Calculated properties

| Formula | Space group | System | Functional | Remark | Magnetic moment per atom [Bohr magnetons per atom] |
|---|---|---|---|---|---|
| V$_{5}$MnNi$_{4}$ | P4/mmm, tetragonal | - | DFT-r2SCAN | doubtful | 0.24 |
| VSeS | Pm, monoclinic | ferromagnetically ordered | vdW-DF-C09 | - | 0.16 |
| FeCoPd$_{4}$Ni$_{5}$ | Cm, monoclinic | (001) in-plane biaxial strain of -1.5% | BEEF-vdW | - | 0.83 |
| FePtPdCo | I-4m2, tetragonal | - | DFT (LDA) | - | 1.37 |
| Hf$_{3}$VCo$_{4}$ | P4/mmm, tetragonal | +2% biaxial strain parallel to (001), zero out-of-plane strain | DFT-HSE06 | - | 0.64 |
| Cu2Fe5Pd | Imm2 | - | DFT-r2SCAN | - | 1.79 |
| Co$_{6}$BGa$_{2}$ | P-62m, hexagonal | ferromagnetically ordered | AM05 | - | 0.68 |
| Tl2MoBr5I | I4mm | - | DFT (LDA) | - | 0.22 |
| Fe3GeN | Cmcm | - | DFT-r2SCAN | - | 1.02 |
| CrPt$_{2}$In | P4/mmm, tetragonal | (001) in-plane biaxial strain of -1.2% | WC | - | 0.00 |
| LiOsCl6 | R-3m | at 1 GPa | AM05 | doubtful: the cells may be in different spin or electronic states, so their differences needn't come from the stated change | 0.37 |
| Mn3FePt4 | P2/m | - | GAM | - | 2.10 |
| TaCo$_{2}$ | Fd-3m, cubic | ferromagnetically ordered | OFR2 | - | 0.21 |
| ScMnPt$_{2}$ | P4/mmm, tetragonal | (001) in-plane biaxial strain of -1.2% | DFT-PBEsol | - | 0.97 |
| FePS$_{4}$ | C2/m, monoclinic | - | PBEsol+SOC | - | 0.17 |
| Rb4NiO4 | C2/m | - | DFT-PBEsol | - | 0.22 |